First-principles data

| formula | symmetry | system | functional | result |
|---|---|---|---|---|
| ScNbGe(001) | P4/nmm | 22.1 Å thick layer | r²SCAN+SOC | E_vac − E_F 2.60 eV |
| InAl2Sb3 | Imm2 | (010) surface, 20.0 Å film | HSE03 | electron affinity 3.99 eV |
| BaMgY2O5(100) | Immm | 3.8 Å thick layer | mBEEF | ionization energy 4.59 eV |
| MoRh4 | I4/m | (110) surface, 4.3 Å film | DFT (PBEsol) | DOS within ~0.2 eV of E_F 1.961 states/eV per atom |